Simulation summary

When ZnAlSbTe in R3m (-1% uniaxial strain along [1-100]) is calculated with PET-OMat-S (machine-learned potential), the strain energy is 0.568 meV atom⁻¹ and the uniaxial tensile stress (negative in compression) is -0.630 GPa.
We ran r2SCAN+D3(BJ) on hexagonal GaTe (+2.4% strain along [1-100], no Poisson relaxation) and found that its strain energy is 4.222 meV atom⁻¹ and its uniaxial tensile stress (negative in compression) is 1.812 GPa.
We ran SOGGA11 on AlBN2 in R3m (+3% biaxial strain in (0001), no Poisson relaxation) and found that its strain energy is 25.98 meV atom⁻¹ and its half-trace of the in-plane stress tensor (compression negative) is 16.45 GPa.
When Ag in Fm-3m (+0.8% uniaxial strain along [111]) is calculated with CHGNet 0.3.0 (machine-learned potential), the strain energy is 0.267 meV atom⁻¹ and the uniaxial tensile stress (negative in compression) is 0.590 GPa.
When ZnN6 in P21/c (+1.5% axial strain in the [010] direction) is calculated with rVV10, the strain energy is 0.219 meV atom⁻¹ and the uniaxial tensile stress (negative in compression) is 0.357 GPa.
When chalcopyrite CuBSe2 (-1.5% axial strain in the [001] direction) is calculated with PBEsol+D3, the strain energy is 0.868 meV atom⁻¹ and the uniaxial tensile stress (negative in compression) is -1.074 GPa.
We ran DFT-PBEsol on In3Al2PSb4 in R3m (+1% isotropic strain within the (0001) plane) and found that its strain energy is 1.941 meV atom⁻¹ and its half-trace of the in-plane stress tensor (compression negative) is 1.008 GPa.
When CsCl2 in I4/mmm (-1% uniaxial strain along [100]) is calculated with DFT-PBEsol, the strain energy is 0.140 meV atom⁻¹ and the uniaxial tensile stress (negative in compression) is -0.119 GPa.
When Ge5C3 in Cm (-1% isotropic strain within the (001) plane) is calculated with PET-OMat-S (machine-learned potential), the strain energy is 1.794 meV atom⁻¹ and the half-trace of the in-plane stress tensor (compression negative) is -1.884 GPa.
When Ag3VTe4 in P-43m (+2% isotropic strain within the (110) plane) is calculated with DFT-PBEsol, the strain energy is 2.470 meV atom⁻¹ and the half-trace of the in-plane stress tensor (compression negative) is 0.640 GPa.
We ran DFT (LDA) on Ga2S2Se in Cc (-1% isotropic strain within the (001) plane) and found that its strain energy is 1.336 meV atom⁻¹ and its half-trace of the in-plane stress tensor (compression negative) is -0.889 GPa.
When monoclinic ZrO2 in P21/c (-3.6% uniaxial strain along [010], other dimensions held) is calculated with PET-OMat-S (machine-learned potential), the strain energy is 15.46 meV atom⁻¹ and the uniaxial tensile stress (negative in compression) is -11.31 GPa.
We ran DFT-r2SCAN on Sc2Se2Te in Immm (+1.5% isotropic strain within the (100) plane) and found that its strain energy is 3.827 meV atom⁻¹ and its half-trace of the in-plane stress tensor (compression negative) is 1.544 GPa.
We ran PET-OMAD-S (machine-learned potential) on Pt6SiGe3 in C2/m (-0.8% axial strain in the [100] direction) and found that its strain energy is 0.397 meV atom⁻¹ and its uniaxial tensile stress (negative in compression) is -0.991 GPa.
We ran rev-vdW-DF2 on Ta2O5 in Cmmm (applied [100]–[010] shear of +1.8%) and found that its strain energy is -0.049 meV atom⁻¹ and its shear stress σ_s is 0.119 GPa.
When Li2NaInCl6 in R3 (-2.4% isotropic strain within the (10-10) plane) is calculated with r2SCAN+D3(BJ), the strain energy is 4.219 meV atom⁻¹ and the half-trace of the in-plane stress tensor (compression negative) is -1.340 GPa.